Computed values

Q: What does rev-vdW-DF2 give for the band of the symmetric Ru-C stretch of C bonded to O and Ru (mixed with the skeletal bend at CH bonded to two C and Ru; skeletal bend at C bonded to O and Ru; one mode per cell) at the reacting site after the step Ru(chd)(CO)3 → Ru(chd)(CO)2* + CO (chd = 1,3-cyclohexadiene) on α-cristobalite SiO2(101) with 4.9 single silanols per nm² (1.6 nm² cell) (remark: not checked against measurements; the product may have lower forms)?
A: The infrared intensity (per cell, field normal to the surface) is 0.6 km/mol.